single Ta adatom on monolayer h-BN under 3% of biaxial tension
functional: r²SCAN+rVV10
nearest-neighbor B distance at the lowest-energy site: 2.22 Å
perpendicular height over the clean surface's highest atom, in the most favorable site: 1.90 Å
net Bader charge at the lowest-energy adsorption site: 0.55 e
abs(ms) of the adatom from Hirshfeld partitioning, lowest-energy adsorption site: 2.51 μB